Calculated properties

[HSE06 on r²SCAN geometries] a-InGaZnO₄ cooled at a rate of 270 × 10¹² K/s, Zn atom (bonded to 4 O; 2.47 Å from the defect) at interstitial H (charge +1; as a hydroxyl; nearest metals Zn at 2.5 Å, In at 2.8 Å, In at 2.8 Å, Ga at 3.0 Å and In at 3.1 Å) (remark: such values missed their lab check; a learned potential made the glass; the sign means little, as η is near 1): quadrupole coupling C_Q of ⁶⁷Zn = -21.2 MHz